Relaxed structures from a DFT study of Ti on Hf's site next to interstitial O in HfO2 (Pca21)

They can include metastable forms, forms that only their symmetry keeps from distorting, and reference structures, such as a clean host or a free molecule. Many lattices were held, and may come from another functional. Learned potentials proposed many of the starting structures, and made any amorphous part.

A supercell with the defect (47 Hf, 97 O and 1 Ti atoms, charge +1, net moment 1 μB), relaxed in HSE06:
145
Lattice="-5.2461 -10.0602 5.0588 -5.2461 5.0301 -10.1176 5.2461 -5.0301 -10.1176" pbc="T T T"
Hf -0.185 -1.207 -17.672
O -1.412 0.186 -16.431
O -1.434 -4.848 -16.347
O -0.698 -2.165 -15.874
O -3.368 -7.7 -15.221
Hf 0.217 -3.828 -15.169
Hf -2.459 -1.161 -15.161
Ti -2.206 -6.037 -14.924
O -3.714 -5.223 -13.979
O -1.155 -4.841 -13.875
O -3.846 -0.187 -13.904
O -1.218 0.199 -13.904
O -4.533 -2.877 -13.353
O 0.712 -2.854 -13.357
O -1.914 -2.168 -13.361
O -1.886 -7.135 -13.299
O -4.607 -7.96 -13.244
Hf -2.814 -8.886 -12.623
Hf -5.418 -6.218 -12.63
Hf -0.112 -6.227 -12.58
Hf -2.793 -3.834 -12.619
Hf 2.456 -3.848 -12.633
Hf -0.177 -1.161 -12.638
Hf -2.812 1.19 -12.639
O -4.017 -10.254 -11.387
O -1.404 -9.865 -11.393
O -4.035 -5.209 -11.409
O 1.217 -5.207 -11.354
O -1.401 -4.836 -11.374
O -4.033 -0.17 -11.371
O -1.423 0.215 -11.372
O 3.796 -4.866 -11.344
O -5.946 -2.176 -10.877
O -3.368 2.237 -10.857
O -3.32 -7.893 -10.821
O -5.957 -7.205 -10.834
O -0.689 -7.199 -10.807
O -3.331 -2.854 -10.826
O 1.924 -2.851 -10.835
O -0.712 -2.158 -10.835
Hf -2.444 -11.222 -10.114
Hf -5.076 -8.897 -10.119
Hf 0.185 -8.905 -10.117
Hf -2.444 -6.201 -10.109
Hf 2.756 -6.247 -10.081
Hf -5.069 -3.842 -10.126
Hf 0.162 -3.843 -10.104
Hf -2.452 -1.157 -10.107
Hf -5.084 1.171 -10.091
O -3.84 -10.246 -8.858
O -1.212 -9.869 -8.863
O -3.842 -5.21 -8.871
O -6.459 -4.877 -8.905
O 1.388 -5.216 -8.84
O 3.972 -4.884 -8.811
O -1.221 -4.837 -8.848
O -3.843 -0.187 -8.844
O -6.462 0.17 -8.804
O -1.217 0.197 -8.848
O -7.091 -2.238 -8.406
O -1.913 -12.236 -8.32
O -4.553 -7.887 -8.313
O 0.722 -7.876 -8.342
O -7.179 -7.186 -8.306
O -1.927 -7.196 -8.304
O 3.326 -7.226 -8.287
O -4.549 -2.859 -8.284
O 0.703 -2.849 -8.307
O -1.923 -2.166 -8.309
O -4.543 2.156 -8.284
Hf -8.007 -3.948 -7.793
Hf -0.173 -11.228 -7.607
Hf -2.805 -8.889 -7.583
Hf -5.414 -6.215 -7.593
Hf -0.179 -6.212 -7.59
Hf -2.799 -3.855 -7.587
Hf 2.419 -3.866 -7.568
Hf -0.182 -1.172 -7.586
Hf -2.791 1.177 -7.589
Hf 2.419 -8.911 -7.547
Hf -5.433 -1.182 -7.542
O 1.088 -10.119 -6.404
O -6.691 -4.77 -6.36
O -4.06 -10.234 -6.326
O -1.464 -9.907 -6.331
O -4.045 -5.208 -6.339
O 1.194 -5.216 -6.315
O -9.29 -4.994 -6.345
O -1.421 -4.842 -6.318
O -8.273 -2.313 -6.315
O -4.031 -0.179 -6.317
O -1.415 0.189 -6.316
O -0.642 -12.265 -5.789
O -3.351 -7.879 -5.79
O 1.913 -7.858 -5.771
O -5.965 -7.16 -5.777
O -0.723 -7.215 -5.799
O 1.902 -2.878 -5.776
O -3.339 -2.85 -5.772
O -0.713 -2.171 -5.781
O -3.319 2.177 -5.779
O -5.948 -2.109 -5.644
Hf -2.455 -11.232 -5.051
Hf -5.084 -8.869 -5.058
Hf 0.168 -8.875 -5.065
Hf -7.706 -6.164 -5.065
Hf -2.458 -6.207 -5.066
Hf -5.066 -3.852 -5.053
Hf 0.011 -13.985 -4.964
Hf 0.149 -3.858 -5.047
Hf -2.444 -1.174 -5.041
O -3.826 -10.236 -3.813
O -1.175 -9.904 -3.805
O -9.125 -5.229 -3.806
O -3.856 -5.221 -3.815
O -6.491 -4.807 -3.81
O -1.228 -4.848 -3.789
O -3.817 -0.184 -3.777
O -1.201 0.19 -3.773
O -1.914 -12.258 -3.264
O -7.176 -7.184 -3.275
O -1.91 -7.208 -3.269
O -4.544 -7.885 -3.246
O -4.529 -2.875 -3.235
O 0.685 -2.86 -3.238
O -1.907 -2.168 -3.233
Hf -2.792 -8.886 -2.533
Hf -5.43 -6.197 -2.544
Hf -0.166 -6.207 -2.528
Hf -2.791 -3.877 -2.535
Hf -0.182 -1.174 -2.499
O -4.035 -10.251 -1.29
O -1.41 -9.886 -1.287
O -4.023 -5.233 -1.287
O -1.398 -4.831 -1.248
O -3.319 -7.913 -0.72
O -5.957 -7.198 -0.745
O -3.33 -2.871 -0.745
O -0.695 -2.142 -0.68
Hf -2.452 -11.268 -0.041
Hf -5.092 -8.885 -0.023
Hf -2.44 -6.215 -0.006
O -3.86 -10.31 1.216
O -3.828 -5.235 1.241
O -4.512 -7.89 1.754
